Calculated properties

[PBEsol on HSE06 geometries] hexagonal La₂O₃ (P3̄m1, no. 164), Ni at the La position (Ni_La), charge -1, spin 1, about C3v symmetry, nucleus: La with 7 O at 2.33 to 2.80 Å, 3.32 Å from the atom with the most spin, mean of 3 alike (remark: hardly checked against measurements for such a metal; the isotropic part lacks core polarization): isotropic part of the ¹³⁹La hyperfine tensor = -1.80 MHz, anisotropic ¹³⁹La hyperfine coupling constant b (A∥ = a + 2b) = 0.23 MHz